Computed values

DFT-r2SCAN gives the 119Sn Mössbauer spectrum of Mg₂Ni₃Sn in P6₃/mmc, no. 194 an isomer shift against CaSnO3 or SnO2 (Sn) of 1.65 mm/s, a quadrupole splitting (Sn) of 1.21 mm/s, a field gradient Vzz (Sn) of -14.6 ×10²¹ V/m² and a field gradient's asymmetry (Sn) of 0.00.
DFT-r2SCAN predicts that the 119Sn Mössbauer spectrum of SrRh2SnBi in P4/nmm has an isomer shift against CaSnO3 or SnO2 (Sn) of 1.69 mm/s, a quadrupole splitting (Sn) of 0.88 mm/s, a field gradient Vzz (Sn) of -10.6 ×10²¹ V/m² and a field gradient's asymmetry (Sn) of 0.00.
DFT-r2SCAN gives the 119Sn Mössbauer spectrum of MgIrPdSn in F-43m an isomer shift against CaSnO3 or SnO2 (Sn) of 1.20 mm/s and a quadrupole splitting (Sn) of 0.00 mm/s.
DFT-r2SCAN predicts that the 119Sn Mössbauer spectrum of K₄SnAs₂F₁₄ in P1̄, no. 2 has an isomer shift against CaSnO3 or SnO2 (Sn) of -0.25 mm/s, a quadrupole splitting (Sn) of -0.19 mm/s, a field gradient Vzz (Sn) of 2.02 ×10²¹ V/m² and a field gradient's asymmetry (Sn) of 0.83.
DFT-r2SCAN gives the 119Sn Mössbauer spectrum of Fe3SnGe in R-3m an isomer shift against CaSnO3 or SnO2 (Sn) of 1.78 mm/s, a quadrupole splitting (Sn) of 1.56 mm/s, a field gradient Vzz (Sn) of -18.9 ×10²¹ V/m² and a field gradient's asymmetry (Sn) of 0.00.
DFT-r2SCAN predicts that the 119Sn Mössbauer spectrum of SnSbO₄ in I4₁md, no. 109 has an isomer shift against CaSnO3 or SnO2 (Sn) of 0.38 mm/s, a quadrupole splitting (Sn) of 0.50 mm/s, a field gradient Vzz (Sn) of -5.54 ×10²¹ V/m² and a field gradient's asymmetry (Sn) of 0.77.
DFT-r2SCAN predicts that the 119Sn Mössbauer spectrum of Sc₂SnS in R3m, no. 160 has an isomer shift against CaSnO3 or SnO2 (Sn) of 2.15 mm/s, a quadrupole splitting (Sn) of 2.49 mm/s, a field gradient Vzz (Sn) of -30.0 ×10²¹ V/m² and a field gradient's asymmetry (Sn) of 0.00.
DFT-r2SCAN gives the 119Sn Mössbauer spectrum of Zr₂Pt₉Sn in P4/mmm, no. 123 an isomer shift against CaSnO3 or SnO2 (Sn) of 1.44 mm/s, a quadrupole splitting (Sn) of -0.14 mm/s, a field gradient Vzz (Sn) of 1.72 ×10²¹ V/m² and a field gradient's asymmetry (Sn) of 0.00.
r2SCAN+rVV10 predicts that the 119Sn Mössbauer spectrum of K₂SnS₂ in P2₁/c, no. 14 has an isomer shift against CaSnO3 or SnO2 (Sn) of 2.63 mm/s, a quadrupole splitting (Sn) of 1.59 mm/s, a field gradient Vzz (Sn) of -18.6 ×10²¹ V/m² and a field gradient's asymmetry (Sn) of 0.44.
DFT-r2SCAN gives the 119Sn Mössbauer spectrum of La₂AuSn in P2₁/m, no. 11 an isomer shift against CaSnO3 or SnO2 (Sn) of 1.92 mm/s, a quadrupole splitting (Sn) of 0.56 mm/s, a field gradient Vzz (Sn) of 5.82 ×10²¹ V/m² and a field gradient's asymmetry (Sn) of 0.99.
r2SCAN+rVV10 predicts that the 119Sn Mössbauer spectrum of LiAgSnCl₄ in Imma, no. 74 has an isomer shift against CaSnO3 or SnO2 (Sn) of 4.41 mm/s, a quadrupole splitting (Sn) of 0.22 mm/s, a field gradient Vzz (Sn) of -2.59 ×10²¹ V/m² and a field gradient's asymmetry (Sn) of 0.17.
DFT-r2SCAN predicts that the 119Sn Mössbauer spectrum of Rb₂Sn₂O₃ in R3̄m, no. 166 has an isomer shift against CaSnO3 or SnO2 (Sn) of 2.15 mm/s, a quadrupole splitting (Sn) of 1.73 mm/s, a field gradient Vzz (Sn) of -20.9 ×10²¹ V/m² and a field gradient's asymmetry (Sn) of 0.00.
r2SCAN+rVV10 predicts that the 119Sn Mössbauer spectrum of K₂SnTa₆Br₁₈ in R3̄, no. 148 has an isomer shift against CaSnO3 or SnO2 (Sn) of 4.20 mm/s, a quadrupole splitting (Sn) of -0.02 mm/s, a field gradient Vzz (Sn) of 0.21 ×10²¹ V/m² and a field gradient's asymmetry (Sn) of 0.00.
DFT-r2SCAN gives the 119Sn Mössbauer spectrum of SrZn₂SnGe in I4mm, no. 107 an isomer shift against CaSnO3 or SnO2 (Sn) of 1.80 mm/s, a quadrupole splitting (Sn) of -0.92 mm/s, a field gradient Vzz (Sn) of 11.1 ×10²¹ V/m² and a field gradient's asymmetry (Sn) of 0.00.
DFT-r2SCAN gives the 119Sn Mössbauer spectrum of Ag₂BeSnS₄ in I4̄2m, no. 121 an isomer shift against CaSnO3 or SnO2 (Sn) of 1.43 mm/s, a quadrupole splitting (Sn) of -0.47 mm/s, a field gradient Vzz (Sn) of 5.68 ×10²¹ V/m² and a field gradient's asymmetry (Sn) of 0.00.
DFT-r2SCAN gives the 119Sn Mössbauer spectrum of CaMg2Zn2Sn2 in R-3m an isomer shift against CaSnO3 or SnO2 (Sn) of 1.98 mm/s, a quadrupole splitting (Sn) of 0.32 mm/s, a field gradient Vzz (Sn) of -3.84 ×10²¹ V/m² and a field gradient's asymmetry (Sn) of 0.00.
DFT-r2SCAN gives the 119Sn Mössbauer spectrum of Sr₂Mg₄SnGe₃ in P4̄m2, no. 115 an isomer shift against CaSnO3 or SnO2 (Sn) of 2.17 mm/s, a quadrupole splitting (Sn) of 2.02 mm/s, a field gradient Vzz (Sn) of -24.4 ×10²¹ V/m² and a field gradient's asymmetry (Sn) of 0.00.
DFT-r2SCAN predicts that the 119Sn Mössbauer spectrum of Y₂Ni₄SnGe₃ in P4̄m2, no. 115 has an isomer shift against CaSnO3 or SnO2 (Sn) of 1.58 mm/s, a quadrupole splitting (Sn) of 1.24 mm/s, a field gradient Vzz (Sn) of -15.0 ×10²¹ V/m² and a field gradient's asymmetry (Sn) of 0.00.
r2SCAN+rVV10 gives the 119Sn Mössbauer spectrum of CaLa₂SnN in P4/mmm, no. 123 an isomer shift against CaSnO3 or SnO2 (Sn) of 1.74 mm/s, a quadrupole splitting (Sn) of 0.30 mm/s, a field gradient Vzz (Sn) of -3.63 ×10²¹ V/m² and a field gradient's asymmetry (Sn) of 0.00.
DFT-r2SCAN predicts that the 119Sn Mössbauer spectrum of ZrSnSi₂O₇ in C2, no. 5 has an isomer shift against CaSnO3 or SnO2 (Sn) of 4.23 mm/s, a quadrupole splitting (Sn) of -1.30 mm/s, a field gradient Vzz (Sn) of 14.8 ×10²¹ V/m² and a field gradient's asymmetry (Sn) of 0.62.
DFT-r2SCAN gives the 119Sn Mössbauer spectrum of La₆In₅Sn in Immm, no. 71 an isomer shift against CaSnO3 or SnO2 (Sn) of 2.05 mm/s, a quadrupole splitting (Sn) of -0.27 mm/s, a field gradient Vzz (Sn) of 3.09 ×10²¹ V/m² and a field gradient's asymmetry (Sn) of 0.54.
DFT-r2SCAN gives the 119Sn Mössbauer spectrum of YPt2Sn in Cmcm an isomer shift against CaSnO3 or SnO2 (Sn) of 1.69 mm/s, a quadrupole splitting (Sn) of -0.90 mm/s, a field gradient Vzz (Sn) of 10.8 ×10²¹ V/m² and a field gradient's asymmetry (Sn) of 0.05.
DFT-r2SCAN predicts that the 119Sn Mössbauer spectrum of Sr3Pt4Sn4 in I-43m has an isomer shift against CaSnO3 or SnO2 (Sn) of 1.76 mm/s, a quadrupole splitting (Sn) of 0.15 mm/s, a field gradient Vzz (Sn) of -1.76 ×10²¹ V/m² and a field gradient's asymmetry (Sn) of 0.00.
r2SCAN+rVV10 predicts that the 119Sn Mössbauer spectrum of In₂SnI₈ in C2/m, no. 12 has an isomer shift against CaSnO3 or SnO2 (Sn) of 4.06 mm/s, a quadrupole splitting (Sn) of -0.20 mm/s, a field gradient Vzz (Sn) of 2.23 ×10²¹ V/m² and a field gradient's asymmetry (Sn) of 0.75.